Calculated properties

| crystal | space group | method | result | measured |
|---|---|---|---|---|
| ordered ZnS0.25Se0.75 | Pm | Stillinger-Weber (force field) | volume 22 Å³/atom | - |
| L12 PtFe3 | - | BLYP | density of states within about 0.2 eV of the Fermi level 1.076 states/eV per atom; mean Fermi velocity 3.273 10⁵ m/s; spin polarisation near the Fermi level -51.01 %; largest spin moment on one atom 2.659 μB | ordered moment = 2.7 μB (ordered fcc, for Fe) |